With DFT-PBEsol, we obtain for hexagonal TiCo6Ge6 (space group P6/mmm) a volume of 12.5 Å³/atom.

Calculations on antifluorite Li2Te (space group Fm-3m) (ε_[001] = +0.75%, uniaxial) with PET-MAD-S 1.6 (machine-learned potential) (remark: without LO-TO splitting) yield a highest zone-center phonon of 289 cm-1.

With DFT-PBE, we obtain for rhombohedral InGaO3 (space group R32) (biaxially strained by -1.5% in the (10-10) plane) an energy relative to the unstrained cell of 4.642 meV/atom and a mean in-plane stress, positive in tension of -4.061 GPa.

With DFT-PBEsol, we obtain for C5SiN8 (space group I-4) a volume of 6.4 Å³/atom.

With PET-OMat-S+D3(BJ) (machine-learned potential), we obtain for orthorhombic InB3N4 (space group Imm2) (remark: without LO-TO splitting) a highest zone-center phonon of 1612 cm-1.

Calculations on tetragonal MgSnN2 (space group I-42d) with DFT-PBEsol yield a lowest optical phonon at the zone centre (negative if imaginary) of 161.9 cm⁻¹.

Calculations on tetragonal SnGe2Te3 (space group I4/mmm) with SevenNet-0 (machine-learned potential) (remark: without LO-TO splitting) yield a highest zone-center phonon of 102 cm-1.

With DFT (LDA), we obtain for monoclinic RhCo3 (space group P2_1/m) (biaxially strained by -1.5% in the (100) plane) a volume of 10.8 Å³/atom.

With optB86b-vdW, we obtain for tetragonal MnFeCo6 (space group P4/mmm) a volume of 10.5 Å³/atom.

Calculations on cubic ZnCd3Te4 (space group P-43m) (ε = -3.6% along [110], all other strain components zero) with HSE03 yield a calculated smallest direct gap of 1.695 eV.

Calculations on trigonal BeZn3O4 (space group P3m1) with DFT-PBEsol yield a volume of 10.6 Å³/atom.

With DFT-PBE, we obtain for tetragonal V2HF (space group P-4m2) (remark: doubtful) a largest spin moment on one atom of 0.661 μB.

Calculations on monoclinic Ti5Mo2C3N4 (space group Cm) (biaxially strained by +1.5% in the (001) plane) with DFT-PBE yield a density of states within about 0.4 eV of the Fermi level of 0.426 states/eV per atom.

Calculations on tetragonal LaOCl (space group P4/nmm) with DFT-PBEsol yield a calculated band gap of 3.96 eV.

With DFT-PBEsol, we obtain for rhombohedral Ga3AlSe6 (space group R3) a bulk modulus of 75 GPa.

With HSE06@PBE, we obtain for monoclinic GeSi2N4 (space group Pm) (ε_[001] = -3%, uniaxial) a calculated smallest direct gap of 5.231 eV.